crystal & symmetry & case & theory & remark & result \\
\hline
Ru & P6$_3$/mmc & free-standing (11-20) slab, 0.95 nm thick,, 7 atomic layers, 300 K, current along [1-100] & r2SCAN meta-GGA & not checked against measurements; magnetic here, unlike the bulk, perhaps spuriously; functionals differ widely on its moments & width-normalised ballistic conductance for a chemical potential shift of -0.2 eV 8.05 G₀/nm; width-normalised ballistic conductance for a chemical potential shift of -0.1 eV 8.94 G₀/nm; width-normalised ballistic conductance for a chemical potential shift of +0.1 eV 10.8 G₀/nm; width-normalised ballistic conductance for a chemical potential shift of +0.2 eV 11.3 G₀/nm \\
CuAl2 & I4/mcm & free-standing 1.13 nm thick (110) film, 11 atomic layers, both faces Al-terminated and cut 0.77 Å above the next Cu layer, 300 K, current along [1-1-1] & RPBE on rescaled r2SCAN geometries & not checked against measurements & width-normalised ballistic conductance for a chemical potential shift of -0.2 eV 14.6 G₀/nm; width-normalised ballistic conductance for a chemical potential shift of -0.1 eV 13.4 G₀/nm; width-normalised ballistic conductance for a chemical potential shift of +0.1 eV 13.6 G₀/nm; width-normalised ballistic conductance for a chemical potential shift of +0.2 eV 13.8 G₀/nm \\
RuAl & Pm-3m & free-standing (111) slab, 0.78 nm thick,, 9 atomic layers, both faces Al-terminated, with 6.5 F atoms/nm² adsorbed in an ordered layer on the top face, 300 K, current along [10-1] & PBEsol on rescaled r2SCAN geometries & not checked against measurements & ballistic conductance per unit width 5.59 G₀/nm; specific ballistic conductance G$_b$/A 0.560 ×10¹⁵ S/m²; conductance per unit cross section relative to bulk in the ballistic limit 0.409; (σ/τ)/(σ/τ)_bulk at equal constant τ 0.215; ballistic conductance relative to the clean film along the same crystal direction 1.08 \\
Al & Fm-3m & free-standing (110) slab, 0.42 nm thick,, 3 atomic layers, 300 K, current along [001] & r2SCAN meta-GGA & not checked against measurements & width-normalised ballistic conductance for a chemical potential shift of -0.2 eV 6.64 G₀/nm; width-normalised ballistic conductance for a chemical potential shift of -0.1 eV 6.71 G₀/nm; width-normalised ballistic conductance for a chemical potential shift of +0.1 eV 6.78 G₀/nm; width-normalised ballistic conductance for a chemical potential shift of +0.2 eV 6.84 G₀/nm \\
CoSi$_2$ & Fm-3m & free-standing (111) slab, 0.31 nm thick,, 3 atomic layers, both faces Si-terminated and cut 0.77 Å above the next Co layer, 300 K, current along [10-1] & RPBE on rescaled r2SCAN geometries & not checked against measurements & width-normalised ballistic conductance for a chemical potential shift of -0.2 eV 4.91 G₀/nm; width-normalised ballistic conductance for a chemical potential shift of -0.1 eV 4.59 G₀/nm; width-normalised ballistic conductance for a chemical potential shift of +0.1 eV 4.03 G₀/nm; width-normalised ballistic conductance for a chemical potential shift of +0.2 eV 3.77 G₀/nm \\
MoSi$_2$ & I4/mmm & free-standing (110) slab, 1.81 nm thick,, 8 atomic layers, 300 K, current along [1-1-1] & PBEsol on rescaled r2SCAN geometries & not checked against measurements & ballistic conductance per unit width 7.30 G₀/nm; specific ballistic conductance G$_b$/A 0.313 ×10¹⁵ S/m²; conductance per unit cross section relative to bulk in the ballistic limit 2.01; (σ/τ)/(σ/τ)_bulk at equal constant τ 1.14 \\
TiSi2 & Cmcm & free-standing 0.53 nm thick (001) film, 3 atomic layers, 300 K, current along [100] & r2SCAN meta-GGA & not checked against measurements & width-normalised ballistic conductance for a chemical potential shift of -0.2 eV 5.63 G₀/nm; width-normalised ballistic conductance for a chemical potential shift of -0.1 eV 5.89 G₀/nm; width-normalised ballistic conductance for a chemical potential shift of +0.1 eV 5.87 G₀/nm; width-normalised ballistic conductance for a chemical potential shift of +0.2 eV 5.85 G₀/nm \\
Al3Sc & Pm-3m & free-standing 1.89 nm thick (111) film, 8 atomic layers, with 3.5 H atoms/nm² adsorbed in an ordered layer on the top face, 300 K, current along [10-1] & RPBE on rescaled r2SCAN geometries & not checked against measurements & ballistic conductance per unit width 8.06 G₀/nm; specific ballistic conductance G$_b$/A 0.327 ×10¹⁵ S/m²; conductance per unit cross section relative to bulk in the ballistic limit 0.582; (σ/τ)/(σ/τ)_bulk at equal constant τ 0.342; ballistic conductance relative to the clean film along the same crystal direction 0.862 \\
TaAs & I4$_1$md & free-standing (112) slab, 0.67 nm thick,, 6 atomic layers, unlike faces with the top one Ta-terminated, 300 K, current along [1-10] & RPBE on rescaled r2SCAN geometries & not checked against measurements; functionals differ widely on its moments & ballistic conductance per unit width 2.16 G₀/nm; specific ballistic conductance G$_b$/A 0.245 ×10¹⁵ S/m²; conductance per unit cross section relative to bulk in the ballistic limit 5.63; (σ/τ)/(σ/τ)_bulk at equal constant τ 2.11; majority-spin ballistic conductance fraction G$_{maj}$/(G$_{maj}$ + G$_{min}$) 44 % \\
NbAs & I4$_1$md & free-standing (001) slab, 1.77 nm thick,, 12 atomic layers, unlike faces with the top one Nb-terminated, with 8.3 H atoms/nm² adsorbed in an ordered layer on the top face, 300 K, current along the more conductive in-plane <100> axis & RPBE on rescaled r2SCAN geometries & not checked against measurements; functionals differ widely on its moments & width-normalised ballistic conductance for a chemical potential shift of -0.2 eV 9.87 G₀/nm; width-normalised ballistic conductance for a chemical potential shift of -0.1 eV 10.3 G₀/nm; width-normalised ballistic conductance for a chemical potential shift of +0.1 eV 5.36 G₀/nm; width-normalised ballistic conductance for a chemical potential shift of +0.2 eV 3.46 G₀/nm \\
NiSi$_2$ & Fm-3m & free-standing (100) slab, 1.26 nm thick,, 9 atomic layers, both faces Si-terminated, 300 K, current along [011] & PBEsol on rescaled r2SCAN geometries & not checked against measurements & width-normalised ballistic conductance for a chemical potential shift of -0.2 eV 11.5 G₀/nm; width-normalised ballistic conductance for a chemical potential shift of -0.1 eV 11.7 G₀/nm; width-normalised ballistic conductance for a chemical potential shift of +0.1 eV 12.1 G₀/nm; width-normalised ballistic conductance for a chemical potential shift of +0.2 eV 12.1 G₀/nm \\
Nb & Im-3m & free-standing (100) slab, 0.66 nm thick,, 4 atomic layers, 300 K, current along [011] & PBEsol on rescaled r2SCAN geometries & not checked against measurements; functionals differ widely on its moments & width-normalised ballistic conductance for a chemical potential shift of -0.2 eV 9.49 G₀/nm; width-normalised ballistic conductance for a chemical potential shift of -0.1 eV 10.5 G₀/nm; width-normalised ballistic conductance for a chemical potential shift of +0.1 eV 10.8 G₀/nm; width-normalised ballistic conductance for a chemical potential shift of +0.2 eV 10.6 G₀/nm \\